DFT results

We ran r²SCAN on CeVOSe2 [C2/m] and found that its g(EF) is 0.76 per eV per atom.
We ran r²SCAN on Nb4RuIr3 [Pmmm] and found that its g(EF) is 0.83 per eV per atom.
When Y2Pt2Au [P4/mbm] is calculated with r²SCAN, the g(EF) is 0.53 per eV per atom.
We ran r²SCAN on Ca3PdAg8 [R3m, No. 160] and found that its g(EF) is 0.42 per eV per atom.
When SrLaCu2Sb2 [P-3m1, No. 164] is calculated with r2SCAN+rVV10, the g(EF) is 0.37 per eV per atom.
When HfTi2IrAu2Al3 [Amm2, No. 38] is calculated with r²SCAN, the g(EF) is 0.53 per eV per atom.
We ran r²SCAN on ZrPd5Au6 [Cmmm] and found that its g(EF) is 0.41 per eV per atom.
We ran r²SCAN on SrLaIr2Ge4 [Amm2] and found that its g(EF) is 0.45 per eV per atom.